{"compound": "lanthanum yttrium antimonide (LaYSb)", "space_group": "I4/mmm, tetragonal", "method": "r2SCAN+rVV10", "intensity reflection coefficient at 450 nm [%]": 39, "intensity reflection coefficient at 550 nm [%]": 43, "intensity reflection coefficient at 633 nm [%]": 49, "intensity reflection coefficient at 650 nm [%]": 50}
{"compound": "calcium rhodium arsenide (CaRhAs₂)", "space_group": "P4/nmm, tetragonal", "method": "r²SCAN", "intensity reflection coefficient at 450 nm [%]": 48, "intensity reflection coefficient at 550 nm [%]": 53, "intensity reflection coefficient at 633 nm [%]": 49, "intensity reflection coefficient at 650 nm [%]": 52}
{"compound": "Ca-Mg-Pd-Al compound CaMgPd₂Al₂", "space_group": "P-3m1, trigonal", "method": "r²SCAN", "intensity reflection coefficient at 450 nm [%]": 31, "intensity reflection coefficient at 550 nm [%]": 78, "intensity reflection coefficient at 633 nm [%]": 81, "intensity reflection coefficient at 650 nm [%]": 80}
{"compound": "Ti-Fe-Pt compound Ti₄FePt₅", "space_group": "P4/mmm, tetragonal", "method": "r²SCAN", "intensity reflection coefficient at 450 nm [%]": 47, "intensity reflection coefficient at 550 nm [%]": 48, "intensity reflection coefficient at 633 nm [%]": 50, "intensity reflection coefficient at 650 nm [%]": 51}
{"compound": "uranium niobium boride (UNbB₄)", "space_group": "P6/mmm, hexagonal", "method": "r²SCAN", "intensity reflection coefficient at 450 nm [%]": 53, "intensity reflection coefficient at 550 nm [%]": 56, "intensity reflection coefficient at 633 nm [%]": 58, "intensity reflection coefficient at 650 nm [%]": 59}
{"compound": "calcium gallium germanide (Ca₃Ga₃Ge₂)", "space_group": "Cmcm, orthorhombic", "method": "r²SCAN", "intensity reflection coefficient at 450 nm [%]": 51, "intensity reflection coefficient at 550 nm [%]": 51, "intensity reflection coefficient at 633 nm [%]": 46, "intensity reflection coefficient at 650 nm [%]": 46}
{"compound": "lanthanum palladium gallium germanide (LaPdGaGe₂)", "space_group": "I-4m2, tetragonal", "method": "r²SCAN", "intensity reflection coefficient at 450 nm [%]": 56, "intensity reflection coefficient at 550 nm [%]": 57, "intensity reflection coefficient at 633 nm [%]": 55, "intensity reflection coefficient at 650 nm [%]": 55}
{"compound": "tantalum molybdenum carbide (Ta₄MoC₄)", "space_group": "I4/m, tetragonal", "method": "r²SCAN", "intensity reflection coefficient at 450 nm [%]": 50, "intensity reflection coefficient at 550 nm [%]": 53, "intensity reflection coefficient at 633 nm [%]": 55, "intensity reflection coefficient at 650 nm [%]": 55}
{"compound": "Ca-Ga-Al compound Ca₃Ga₉Al₂", "space_group": "Immm, orthorhombic", "method": "r²SCAN", "intensity reflection coefficient at 450 nm [%]": 66, "intensity reflection coefficient at 550 nm [%]": 65, "intensity reflection coefficient at 633 nm [%]": 64, "intensity reflection coefficient at 650 nm [%]": 63}
{"compound": "Ta-Nb-Mo-Cr compound TaNbMoCr", "space_group": "F-43m, cubic", "method": "r²SCAN", "intensity reflection coefficient at 450 nm [%]": 55, "intensity reflection coefficient at 550 nm [%]": 55, "intensity reflection coefficient at 633 nm [%]": 54, "intensity reflection coefficient at 650 nm [%]": 54}
{"compound": "Rh-Pd-Sn compound RhPd₂Sn₄", "space_group": "R-3m, rhombohedral", "method": "r²SCAN", "intensity reflection coefficient at 450 nm [%]": 59, "intensity reflection coefficient at 550 nm [%]": 59, "intensity reflection coefficient at 633 nm [%]": 56, "intensity reflection coefficient at 650 nm [%]": 55}
{"compound": "Sr2Zn3In4Ga", "space_group": "P-4m2", "method": "r²SCAN", "intensity reflection coefficient at 450 nm [%]": 60, "intensity reflection coefficient at 550 nm [%]": 57, "intensity reflection coefficient at 633 nm [%]": 62, "intensity reflection coefficient at 650 nm [%]": 63}